Computed values

amorphous oxide with a metal composition of In:Ga:Zn = 3:2:1, hydroxyl's O at an O vacancy holding two H (charge +2) by r2SCAN ΔSCF (remark: a learned potential made the glass) -> dispersion (1 s.d.) of oxygen 1s core-level shifts among 8 sites 0.33 eV
amorphous oxide with a metal composition of In:Ga:Zn = 5:1:6, hydroxyl's O at an O vacancy holding two H (charge +2) by LAK ΔSCF on r2SCAN geometries (remark: a learned potential made the glass; some sites include a lasting rearrangement of the glass) -> dispersion (1 s.d.) of oxygen 1s core-level shifts among 7 sites 0.31 eV
amorphous InGaZnO4 of low density (4.75 g/cm³), O atom (of those within 4 Å) whose 1s level changes most at an O vacancy holding one H (charge +1) by HSE06 ΔSCF on r2SCAN geometries (remark: not checked against measurements; a learned potential made the glass; some sites include a lasting rearrangement of the glass) -> dispersion (1 s.d.) of oxygen 1s core-level shifts among 24 sites 0.37 eV
amorphous oxide of Ga and Zn in the atomic ratio 1:1, O atom (of those within 4 Å) whose 1s level changes most at an O vacancy holding one H (charge -1; with two electrons trapped on metals) by HSE06 ΔSCF on r2SCAN geometries (remark: not checked against measurements; a learned potential made the glass; some sites may ionize in a larger cell; some sites aren't minima in HSE06; some sites include a lasting rearrangement of the glass) -> dispersion (1 s.d.) of oxygen 1s core-level shifts among 27 sites 0.42 eV
amorphous In-Ga oxide (In:Ga = 1:2), O atom (of those within 4 Å) whose 1s level changes most at an O vacancy holding one H (charge -1; with two electrons trapped on metals) by r2SCAN ΔSCF (remark: not checked against measurements; a learned potential made the glass; some sites may ionize in a larger cell; some sites aren't minima in HSE06; some sites include a lasting rearrangement of the glass; most sites are probably less stable than at charge +1) -> dispersion (1 s.d.) of oxygen 1s core-level shifts among 25 sites 0.57 eV
amorphous oxide with a metal composition of In:Ga:Zn = 5:1:3, O atom (of those within 4 Å) whose 1s level changes most at an O vacancy holding one H (charge -1; with two electrons trapped on metals) by HSE06 ΔSCF on r2SCAN geometries (remark: not checked against measurements; a learned potential made the glass; most sites may ionize in a larger cell; most sites are probably less stable than at charge +1) -> dispersion (1 s.d.) of oxygen 1s core-level shifts among 18 sites 0.42 eV